First-principles data

SG4 run on SrBiAs(001) surface (Cmcm), t_film = 8.7 Å (remark: doubtful: the cells may differ in a second way, such as a distortion that only some of them made, so their differences needn't come from the stated change) finished: work function φ = 3.33 eV
r²SCAN run on CoPt3Ni3, (010) film, about 7 Å thick (on the ordered crystal's own axes), with Pd for the outermost Pt finished: work function φ = 4.94 eV